Computed values

r²SCAN run on FeAu5 (C2/m) finished: average Fe-site bond length (12 nearest neighbors) = 2.832 Å
GGA-PBEsol run on FeRuIr4 (P2/m) finished: average Fe-site bond length (12 nearest neighbors) = 2.645 Å